DFT results

When a sheet of tungsten sulfoselenide (WSeS) (#12) (layer count 1) is calculated with r2SCAN+D3(BJ), the electron affinity is 3.74 eV. When the neutral S<sub>Sn</sub> defect in a sheet of tin disulfide (SnS<sub>2</sub>) (simulation box of 36 atoms) is calculated with AM05, the computed widest gap near the Fermi level is 1.378 eV and the computed gap between filled and empty levels is 1.378 eV. When Ru<sub>2</sub>Pt (#155) is calculated with GGA-PBEsol, the density of states within about 0.4 eV of the Fermi level is 1.109 states/eV per atom. We ran GGA-PBE on the neutral Se<sub>Bi</sub> defect in LiBiSe<sub>2</sub> (#166) (simulation box of 28 atoms) and found that its computed widest gap near the Fermi level is 0.704 eV and its computed gap between filled and empty levels is 0.000 eV. When TaNb3C4 (Pm-3m) is calculated with PET-OMat-S (machine-learned potential), the shear modulus (Hill average) is 159.0 GPa, the Young's modulus (Hill average) is 403.7 GPa, the highest zone-centre vibration of the computed cell is 552.9 cm⁻¹ and the energy of mixing from TaC and NbC in the Fm-3m structure is -1.693 meV/atom. We ran HSE on a (110) film of SnPtTe<sub>4</sub> (~11 Å slab cut parallel to the {100} planes of the cubic parent structure) and found that its computed band gap is 0.40 eV. We ran r²SCAN on the P<sub>O</sub> defect (next to 1 Ti) in ordered Hf<sub>0.5</sub>Ti<sub>0.5</sub>O<sub>2</sub> (#11) (1 in every 32 substituted) (remark: doubtful: it includes the strain energy of another functional's geometry) and found that its substitution energy is 6.93 eV. When the (110) surface of zinc-blende CdTe (F-43m) (11.6 Å film) is calculated with revPBE, the ionization energy is 5.11 eV. As measured, it has an ionisation energy of 5.78 eV ((110) face, photothreshold). We ran r²SCAN on Pd<sub>3</sub>Pt<sub>5</sub>Se<sub>8</sub> (#1) (remark: doubtful: it includes the strain energy of another functional's geometry) and found that its energy of mixing from PdSe and PtSe in the P42/m structure is -4.775 meV/atom. We ran GGA-PBE on a (10-10) film of NbN (about 8 Å thick, with Hf for the outermost Nb) and found that its work function is 3.86 eV. When the neutral V<sub>Al</sub> defect (site 2 of 3) in ordered Ga<sub>0.5</sub>Al<sub>0.5</sub>As (#1) (simulation box of 24 atoms) is calculated with GGA-PBE, the computed widest gap near the Fermi level is 0.502 eV and the computed gap between filled and empty levels is 0.000 eV. We ran GGA-PBEsol on a (100) film of HfWNi<sub>4</sub> (~8 Å thick ({001} of the parent tetragonal lattice), outermost Ni replaced by Fe) and found that its magnetic moment is 0.60 μB per atom. When the Ta<sub>Ti</sub> defect (site 2 of 2) in ordered Zr<sub>0.25</sub>Ti<sub>0.75</sub>O<sub>2</sub> (#21) (Ta doping level: 16.7%) is calculated with GGA-PBE (remark: doubtful), the net spin moment of the cell is 0.203 μB and the largest spin moment on one atom is 0.046 μB. When CdSnTe<sub>2</sub>(11-20) surface (#166) (6.7 Å thick film) is calculated with GGA-PBE, the surface energy is 0.33 J/m². When a neutral Te vacancy (V_Te) in Mg3SSeTe (#156) (relative to the pure elements, supercell of 54 atoms) is calculated with SCAN (remark: doubtful: it includes the strain energy of another functional's geometry), the formation energy is 3.23 eV. We ran PW91 on Sb substituting for In in In (Fm-3m) (1 in 27) and found that its density of states within about 0.4 eV of the Fermi level is 0.458 states/eV per atom. We ran GGA-PBE on the (110) surface of CsCl-type CsH (Pm-3m) (10.9 Å film) and found that its ionization energy is 2.84 eV. When the As<sub>Ge</sub> defect (next to 1 Co, 6 Ge and 3 Ru) in RuCoNiGe<sub>6</sub> (#156) (1 in every 24 substituted) is calculated with GGA-PBE, the lattice constant a is 4.078 Å, the lattice constant c is 10.10 Å, the mean distance from the doped site to its 10 nearest neighbours is 2.783 Å and the change in volume per atom is 0.118 %. When ordered K<sub>0.5</sub>Li<sub>0.5</sub>Ag<sub>3</sub>Se<sub>2</sub> (#8) is calculated with r2SCAN+rVV10 (remark: doubtful: it includes the strain energy of another functional's geometry), the energy of mixing from KAg3Se2 and LiAg3Se2 in the C2/m structure is 27.79 meV/atom. When CuPt-ordered InAs<sub>0.5</sub>Sb<sub>0.5</sub>(11-20) surface (8.9 Å thick film) is calculated with GGA-PBEsol, the surface energy is 0.44 J/m². When the neutral V<sub>Se</sub> defect (site 1 of 3) in a sheet of arsenic triselenide (As<sub>2</sub>Se<sub>3</sub>) (simulation box of 30 atoms) is calculated with PBE0@PBE (remark: doubtful), the electron affinity is 3.82 eV. When CsCl-type MnRh(110) surface (8.5 Å thick film) is calculated with GGA-PBEsol, the mean distance to the nearest neighbour is 2.535 Å, the distance between the film's outermost nuclei is 6.467 Å and the shortest distance between two atoms is 2.482 Å. We ran LAK on InGa<sub>2</sub>PSb<sub>2</sub>(010) surface (#44) (8.6 Å thick film) and found that its ionization energy is 4.56 eV. When ordered Cd<sub>0.5</sub>Zn<sub>0.5</sub>Se(11-20) surface (#160) (12.6 Å thick film) is calculated with HSE06@PBE, the ionization energy is 6.29 eV.